Computed values

Task: estimate the DFT (r2SCAN) result for hexagonal BaAlPb (space group P-6m2, no. 187) (remark: without LO-TO splitting).
Answer: top zone-centre optical mode 278 cm^-1

Task: estimate the PET-MAD-S 1.6 (machine-learned potential) result for cubic K6CdCl8 (space group Fm-3m, no. 225) (remark: without LO-TO splitting).
Answer: top zone-centre optical mode 202 cm^-1

Task: estimate the DFT (PBE) result for monoclinic ScGaAl2N4 (space group Cm, no. 8) ((010) in-plane biaxial strain of +1.6%) (remark: without LO-TO splitting).
Answer: top zone-centre optical mode 680 cm^-1

Task: estimate the DFT (PBEsol) result for Ge2Si (space group Fm-3m) (remark: without LO-TO splitting).
Answer: top zone-centre optical mode 234 cm^-1

Q: What does PET-MAD-S 1.6 (machine-learned potential) give for Al3Te4 (space group Fd-3m) (on the lattice of In3Te4) (remark: without LO-TO splitting)?
A: The top zone-centre optical mode is 249 cm^-1.

Q: What does DFT (LDA) give for trigonal Al3PAs2 (space group P3m1, no. 156) (remark: without LO-TO splitting)?
A: The top zone-centre optical mode is 451 cm^-1.

Q: What does DFT (PBEsol) give for L21 LuCu2In (under 5 GPa pressure) (remark: without LO-TO splitting)?
A: The top zone-centre optical mode is 191 cm^-1.

Q: What does PET-OMat-S (machine-learned potential) give for monoclinic Nb3CrC2N2 (space group Cm, no. 8) (remark: without LO-TO splitting)?
A: The top zone-centre optical mode is 670 cm^-1.

Q: What does DFT (PBEsol) give for tetragonal lithium indium oxide ((001) in-plane biaxial strain of -3%) (remark: without LO-TO splitting)?
A: The top zone-centre optical mode is 628 cm^-1.

Task: estimate the WC result for gamma-titanium monohydride (space group P4_2/mmc, no. 131) ((001) in-plane biaxial strain of +2.4%) (remark: without LO-TO splitting).
Answer: top zone-centre optical mode 1432 cm^-1

Q: What does DFT (r2SCAN) give for In4N3P (space group P-43m) (remark: without LO-TO splitting)?
A: The top zone-centre optical mode is 500 cm^-1.

Task: estimate the DFT (PBEsol) result for tetragonal thallium gallium telluride (space group I4/mcm, no. 140) (remark: without LO-TO splitting).
Answer: top zone-centre optical mode 220 cm^-1